When a Ga dangling bond (backed by three N) near the interface of Al2O3 on Al0.25Ga0.75N(0001) (0.9 Å into the Al0.25Ga0.75N from interface 1, the Ga face, (0001), of Al0.25Ga0.75N against Al2O3, total charge 0, reaction: Ga• + HF → Ga-F + H) is calculated with r2SCAN + harmonic transition-state theory (remark: one path at one site in one model; the released atom ends up bonded, not free; only H's modes are counted; no tunnelling; not checked against measurements), the reverse H/D kinetic isotope effect at 125 °C is 1.3 and the reverse H/D kinetic isotope effect at 400 °C is 1.4.
When the first transition state in the aqueous cleavage of the Si-N bond of Si(NH2)F2-N(SiH3)2 (a cluster model of silicon nitride) by acid hydrolysis with H3O⁺ (3 further explicit waters, etchant at 1 mol/L, associative path; at this point: Si-O forms) is calculated with ωB97M-V/SMD//B3LYP-D4, the Wiberg bond order between the central Si and the leaving N is 0.86, the IAO-derived charge of the silicon center is 1.99 e, the q_IAO(leaving N) is -1.33 e and the Si-O Wiberg bond order (forming bond) is 0.09.
We ran harmonic transition-state theory on rev-vdW-DF2 on the decomposition of surface-bound RuO2 to surface-bound RuO and O on Ru(0001) with 5.9 coadsorbed I atoms per nm² (supercell area of 1.02 nm²) (remark: this method missed its lab check on clean surfaces' barriers; the barrier may be too high, as the path starts above the reactants' lowest state; any barrier to entering the layer is left out) and found that its base-10 logarithm of the reaction probability per incident gas molecule at 300 °C, if not blocked by the layer is 0.0.
When the reaction Al(CH3CH(CH2)CH3)(N(CH3)2)* → Al(N(CH3)2)* + CH3CH(CH2)CH3* on Al-terminated Al3Ti(110) is calculated with r2SCAN+rVV10//rev-vdW-DF2 (remark: this method puts whole depositions too far uphill), the surface reaction energy ΔE, each adsorbate in its own cell is 1.06 eV.
We ran r2SCAN with a full core hole on an O atom (neighbours Zn at 1.89 Å (which has 4 O), Zn at 1.98 Å (4 O), In at 2.08 Å (6 O), In at 2.32 Å (6 O)) in In-Ga-Zn oxide (amorphous, 5:1:3 metal atomic ratio) (melt-quench model no. 3, without defects, 1 eV smearing, energy calibration from the experimental ZnO peak position) (remark: not checked against measurements; a learned potential made the glass) and found that its oxygen K-edge photoabsorption cross section at peak 1 of 3 is 0.84 Mb, its σ_abs at O K-edge peak 2 of 3 is 0.80 Mb and its O K-edge absorption cross section at the 3rd of 3 peaks is 0.77 Mb.
When hydrogen at an interstitial site near the junction of orthorhombic-phase Hf0.5Zr0.5O2(100) and amorphous SiO2 (4.0 Å into the orthorhombic Hf0.5Zr0.5O2 from interface 2, bonded to 1 O at charge +1, bonded to 2 Hf + 1 Zr at charge -1) is calculated with hybrid DFT (HSE06) (remark: one site in one model), the net spin moment of the cell at charge +1 is 0.00 Bohr magnetons, the shortest interatomic distance from the H atom to a bonded neighbour, O, charge state +1 is 0.966 Å and the intrinsic atomic orbital (IAO) partial charge of H in charge state +1 is 0.36 e.
We ran HSE06 on r2SCAN geometries on the Al recoil in Al2O3 (aluminum oxide) (corundum-type, 6-fold O coordination, 190-atom cell, T = 0 K, single 88.7 eV recoil event along [1 -0.1 -0.9 0.02], 42° from the vector to a bonded neighbor, aimed to pass 0.5 Å from the Al atom 2.8 Å ahead) (remark: not checked against measurements) and found that its trajectory's peak potential energy above that of the defect-free crystal is 60.96 eV.
We ran detailed balance with unit sticking on rev-vdW-DF2 on SiBr2I2 adsorbed on Si-terminated tetragonal WSi2(112) (remark: this method missed its lab check on binding energies; an adsorbate has partly split; a pose with a barely broken bond is lower; some starts fell apart, so it may be short-lived) and found that its desorption rate constant at 200 °C, log10(k/s⁻¹) is 3.9, its desorption rate constant at 300 °C, log10(k/s⁻¹) is 6.1 and its desorption rate constant at 400 °C, log10(k/s⁻¹) is 7.5.